compound	case	method	remark	isotropic ¹⁷⁷Hf hyperfine coupling a [MHz]	axial ¹⁷⁷Hf hyperfine coupling b (A∥ = a + 2b) [MHz]
m-HfO2	complex formed by a zirconium dopant on a hafnium site and the oxygen vacancy, charge -1, spin 1/2, on the O site with 4 Hf at a mean 2.20 Å, about C1 symmetry, nucleus: Hf with 6 O at 2.02 to 2.28 Å, 3.28 Å from the atom with the most spin	DD-PBE0 on HSE06 geometries	hardly checked against measurements for such a metal; the orbital term is left out, and may be large; the isotropic part lacks core polarization	-4.03	-2.64